Calculations on IrBaNaF6 (space group P312, #149) with r²SCAN yield a d_NN(Ir–F) of 2.02 Å, a d_NN(Na–F) of 2.27 Å and a d_NN(Ba–F) of 2.60 Å.

Calculations on Cr12Ga2Zn3Se24 (space group I-4m2, #119) with r²SCAN yield a d_NN(Ga–Se) of 2.41 Å, a d_NN(Zn–Se) of 2.45 Å and a d_NN(Cr–Se) of 2.48 Å.

With r²SCAN, we obtain for Pd6Zn3In (space group P21/m) a d_NN(Pd–Zn) of 2.54 Å, a minimum Pd–Pd interatomic distance of 2.67 Å and a d_NN(Pd–In) of 2.71 Å.

Calculations on C7H6CuIN4 (space group P-1, #2) with r2SCAN+rVV10 yield a d_NN(C–H) of 1.08 Å, a d_NN(C–N) of 1.31 Å, a minimum C–C interatomic distance of 1.38 Å, a d_NN(Cu–N) of 1.97 Å and a d_NN(Cu–I) of 2.70 Å.

Calculations on ordered Ba0.5Sr0.5Ga2 (space group Immm, #71) with r²SCAN yield a minimum Ga–Ga interatomic distance of 2.52 Å, a d_NN(Sr–Ga) of 3.53 Å and a d_NN(Ba–Ga) of 3.54 Å.

With r²SCAN, we obtain for CsCl-type HgLi a d_NN(Li–Hg) of 2.86 Å.

Calculations on CaLiCs2Br5 (space group Cmc2_1, #36) with r2SCAN+rVV10 yield a d_NN(Li–Br) of 2.43 Å, a d_NN(Ca–Br) of 2.81 Å and a d_NN(Cs–Br) of 3.48 Å.

With r2SCAN+rVV10, we obtain for C14H12N4O4 (space group Pc, #7) a d_NN(H–N) of 1.02 Å, a d_NN(C–H) of 1.08 Å, a d_NN(C–O) of 1.23 Å, a d_NN(O–N) of 1.23 Å, a d_NN(C–N) of 1.36 Å and a minimum C–C interatomic distance of 1.37 Å.